DFT results

Task: estimate the HSE06 hybrid DFT result for C on Si's site with added H near the interface of nitrided SiO2 on 4H-SiC(11-20) (6.8 Å into the 4H-SiC from interface 1) (remark: one site in one model; the passivant doesn't stay bonded at the defect; this method missed its lab check).
Answer: Fermi level above the 4H-SiC VBM at which charge states +1 and 0 have equal formation energy 1.49 eV and Fermi level above the 4H-SiC VBM at which charge states 0 and -1 have equal formation energy 2.63 eV